1. near-interface oxygen vacancy in the Al$_{2}$O$_{3}$/In-terminated InP(001) stack, 0.1 Å into the amorphous Al2O3 from interface 1, the upper cation-terminated (001) face of InP against Al2O3: DFT-HSE06 (remark: one site in one model; shallow levels aren't counted; includes a wider rearrangement of the stack; a lower structure may be missing) equilibrium charge state with E$_{F}$ = E$_{VBM}$ of InP 2 e, lowest-energy charge state with the Fermi level at the InP CBM 0.00 e